Task: estimate the HSE06 ΔSCF on r2SCAN+rVV10 geometries result for a C atom (in C2H6In; bonded to 3 H and In; one of 2 alike) of the adsorbed product of the step N-H* + InMe3 → N-InMe2* + CH4 on β-Si₃N₄(0001) surface with 6.0 NH₂ and 6.0 NH groups per nm² (θ = 0.67 nm⁻²) (remark: not checked against measurements; the product may have lower forms).
Answer: core-level C 1s binding-energy shift (relative to C bonded to 3 H and In in gaseous InMe3) -2.04 eV

Task: estimate the PBEsol ΔSCF on r2SCAN+rVV10 geometries result for a C atom (bonded to 3 H and C; C-C 1.53 Å) of intact adsorbed GaEt3 on (110) surface of molybdenum with a 2×1 superstructure of oxygen in threefold hollows at half-monolayer coverage (θ = 0.89 nm⁻²) (remark: not checked against measurements; at best metastable, as a reacted form is lower).
Answer: core-level C 1s binding-energy shift (relative to C bonded to 3 H and C in gaseous GaEt3, after adding the adsorbate-free surface's work function) -1.24 eV

Q: What does PBEsol ΔSCF on r2SCAN+rVV10 geometries give for a C atom (in C5H5Co; bonded to H, 2 C and Co; one of 5 alike) of the adsorbed product of the step Si-H* + CoCp2 → Si-Co(C5H5)* + CpH on H–Si(100)(2×1) with one Si–H bond per dimer atom (θ = 0.85 nm⁻²) (remark: not checked against measurements; the product may have lower forms; less sure, as electrons probably drifted into a level that the hole pulls down)?
A: The core-level C 1s binding-energy shift (relative to C bonded to 4 H in gaseous CH4) is -1.43 eV.

Task: estimate the r2SCAN ΔSCF on r2SCAN+rVV10 geometries result for a C atom (bonded to H, 2 C and Mg; one of 6 alike) of intact adsorbed MgCp2 on bare, unpassivated (001) surface of the C54 polymorph of TiSi₂ (θ = 0.64 nm⁻²) (remark: not checked against measurements; the thin slab distorts; the surface is metastable, as it has a lower form; partly dissociated, with a bond stretched by over 18%; a charge-transfer final state, so the main line may lie higher).
Answer: core-level C 1s binding-energy shift (relative to C bonded to H, 2 C and Mg in gaseous MgCp2, after adding the adsorbate-free surface's work function) -1.46 eV and final-state (screening) part of the C 1s shift (relative to C bonded to H, 2 C and Mg in gaseous MgCp2, after adding the adsorbate-free surface's work function) -1.84 eV

Q: What does r2SCAN ΔSCF on r2SCAN+rVV10 geometries give for a C atom (in a molecule with no bond to the surface; bonded to 3 C) of intact adsorbed benzaldehyde on a-SiO₂ (4.1 Si-CH₃/nm²) (θ = 0.69 nm⁻²) (remark: not checked against measurements; one small patch, and a learned potential made the glass; at best metastable, as a reacted form is lower)?
A: The core-level C 1s binding-energy shift (relative to C bonded to 3 C in gaseous benzaldehyde) is -1.07 eV, the initial-state part of the C 1s shift (relative to C bonded to 3 C in gaseous benzaldehyde) is -0.19 eV and the final-state (screening) part of the C 1s shift (relative to C bonded to 3 C in gaseous benzaldehyde) is -0.88 eV.

Q: What does RPBE ΔSCF on r2SCAN+rVV10 geometries give for a C atom (in C3H9Si; bonded to 3 H and Si; one of 3 alike) of the adsorbed product of the step N-H* + SiMe3(NMe2) → N-SiMe3* + HNMe2 on TiN(111), with a full layer of NH in the places of the next N (coverage 1.08 per nm²) (remark: not checked against measurements; an idealized termination; the product may have lower forms; the hole is probably overscreened in this small cell)?
A: The core-level C 1s binding-energy shift (relative to C bonded to 3 H and Si in gaseous SiMe3(NMe2), after adding the adsorbate-free surface's work function) is -2.35 eV.

Q: What does PBEsol ΔSCF on r2SCAN+rVV10 geometries give for a C atom (in C9H24NO3Si, which has no bond to the surface; bonded to 2 H, C and Si) of reacted (3-aminopropyl)triethoxysilane (turned into C9H24NO3Si (with H from the slab, with no bond to the surface)) on Ru(0001) slab with H adatoms in threefold fcc sites at full monolayer coverage (θ = 0.63 nm⁻²) (remark: not checked against measurements; other products may be lower; the hole is probably overscreened in this small cell)?
A: The core-level C 1s binding-energy shift (relative to C bonded to 2 H, C and Si in gaseous APTES, after adding the adsorbate-free surface's work function) is 0.48 eV.

Q: What does r2SCAN ΔSCF on r2SCAN+rVV10 geometries give for a C atom (in CO; bonded to O, and to 3 Cu of the surface) of reacted COS (split into CO (on Cu) and S (on Cu)) on pristine copper (111) substrate (θ = 1.14 nm⁻²) (remark: not checked against measurements; other products may be lower)?
A: The core-level C 1s binding-energy shift (relative to C bonded to O and S in gaseous COS, after adding the adsorbate-free surface's work function) is -4.88 eV, the initial-state part of the C 1s shift (relative to C bonded to O and S in gaseous COS, after adding the adsorbate-free surface's work function) is -0.49 eV and the final-state (screening) part of the C 1s shift (relative to C bonded to O and S in gaseous COS, after adding the adsorbate-free surface's work function) is -4.39 eV.

Task: estimate the PBEsol ΔSCF on r2SCAN+rVV10 geometries result for a C atom (bonded to 3 H and C; one of 2 alike) of intact adsorbed acetylacetone (enol) on pristine (010) facet of Pnma NiSi (smallest lattice constant b) (θ = 0.89 nm⁻²) (remark: not checked against measurements; the thin slab distorts; the surface is metastable, as it has a lower form).
Answer: core-level C 1s binding-energy shift (relative to C bonded to 3 H and C in gaseous Hacac, 1.50 Å from its heavy neighbour, after adding the adsorbate-free surface's work function) -1.06 eV

Q: What does r2SCAN ΔSCF on r2SCAN+rVV10 geometries give for a C atom (bonded to 2 H, N and C) of intact adsorbed BuNH2 on surface-hydroxylated m-HfO₂(1̄11) (2.3 OH_t and 2.3 OH_br per nm²) (θ = 0.76 nm⁻²) (remark: not checked against measurements)?
A: The core-level C 1s binding-energy shift (relative to C bonded to 2 H, N and C in gaseous BuNH2) is -0.22 eV, the initial-state part of the C 1s shift (relative to C bonded to 2 H, N and C in gaseous BuNH2) is 1.01 eV and the final-state (screening) part of the C 1s shift (relative to C bonded to 2 H, N and C in gaseous BuNH2) is -1.23 eV.

Task: estimate the HSE06 ΔSCF result for a C atom (bonded to 4 Si at 1.88 to 2.02 Å; 2.0 Å from the defect's centre; 1.2 Å into the 4H-SiC from the interface at the Si face (0001) of 4H-SiC) at a Si dangling bond (backed by three C) (charge -1; 0.4 Å into the 4H-SiC from the interface at the Si face (0001) of 4H-SiC) in a stack of SiO2 on the polar faces of 4H-SiC (model 3) (remark: atoms' shifts narrowly missed their lab check; one small model of the interface).
Answer: core-level C 1s binding-energy shift (relative to the mean line inside the 4H-SiC without the defect) -0.57 eV

Q: What does RPBE ΔSCF on r2SCAN+rVV10 geometries give for a C atom (bonded to H, N and C) of intact adsorbed pyrrole on bare CoSi2(111), ending in a Si-Co-Si trilayer (coverage 0.91 per nm²) (remark: not checked against measurements)?
A: The core-level C 1s binding-energy shift (relative to C bonded to H, N and C in gaseous pyrrole, after adding the adsorbate-free surface's work function) is -0.59 eV.

Task: estimate the RPBE ΔSCF on r2SCAN+rVV10 geometries result for a C atom (in C5H5; bonded to H and 2 C, and to Ir of the surface; C-C 1.49 Å, C-surface Ir 2.11 Å) of the adsorbed product of the step RuCp2 → Ru(C5H5)* + C5H5* on pristine iridium (111) substrate (θ = 0.98 nm⁻²) (remark: not checked against measurements; the product may have lower forms).
Answer: core-level C 1s binding-energy shift (relative to C bonded to H, 2 C and Ru in gaseous RuCp2, after adding the adsorbate-free surface's work function) -0.69 eV

Task: estimate the r2SCAN ΔSCF on r2SCAN+rVV10 geometries result for a C atom (bonded to H, C and N, and to Ru of the surface) of intact adsorbed pyridine on RuAl(110) (clean surface) (θ = 1.00 nm⁻²) (remark: not checked against measurements).
Answer: core-level C 1s binding-energy shift (relative to C bonded to H, N and C in gaseous pyridine, after adding the adsorbate-free surface's work function) -1.67 eV, initial-state part of the C 1s shift (relative to C bonded to H, N and C in gaseous pyridine, after adding the adsorbate-free surface's work function) 1.38 eV and final-state (screening) part of the C 1s shift (relative to C bonded to H, N and C in gaseous pyridine, after adding the adsorbate-free surface's work function) -3.05 eV

Q: What does PBEsol ΔSCF on r2SCAN+rVV10 geometries give for a C atom (in CH3; bonded to 3 H, and to Si of the surface) of reacted AlMe3 (split into C2H6Al (on Ge) and CH3 (on Si)) on Si₀.₅Ge₀.₅(100)-2×1 with 1 ML of H (one on every dimer atom) (θ = 0.82 nm⁻²) (remark: not checked against measurements; one random arrangement of the alloy; other products may be lower)?
A: The core-level C 1s binding-energy shift (relative to C bonded to 3 H and Al in gaseous AlMe3) is -0.73 eV.

Task: estimate the HSE06 ΔSCF on r2SCAN+rVV10 geometries result for a C atom (in C5H7O2; bonded to H and 2 C) of reacted acetylacetone (enol) (split into C5H7O2 (on Zr) and H (on O)) on hydroxyl-covered monoclinic ZrO₂(1̄11) with a bridging OH density of 4.5 × 10¹⁴ cm⁻² (θ = 0.75 nm⁻²) (remark: not checked against measurements; other products may be lower).
Answer: core-level C 1s binding-energy shift (relative to C bonded to H and 2 C in gaseous Hacac) -1.13 eV